With DFT (PBEsol), we obtain for the band of the antisymmetric C-H stretch of CH3 bonded to two Rh (one mode per cell) at the reacting site after the step OMe* → O* + CH3* (earlier: OMe is adsorbed alone) on bare Rh(111) (1.0 nm² cell) (remark: the product may have lower forms) an average length of the bonds undergoing the stretching vibration of 1.106 angstrom.

Calculations on a Ga atom (bonded to 5 O; 2.71 Å from the defect) at interstitial H (charge -1; as a hydroxyl; nearest metals Ga at 2.4 Å, Ga at 2.7 Å, Ga at 2.7 Å, In at 2.7 Å and In at 2.8 Å) in amorphous In-Ga-Zn oxide (In:Ga:Zn = 1:3:2) with LAK on r²SCAN geometries (remark: such values missed their lab check; a learned potential made the glass; metals trap two of the electrons, and in HSE06 such forms are almost never as stable as charge +1) yield a C_Q(⁷¹Ga) of 11.0 MHz.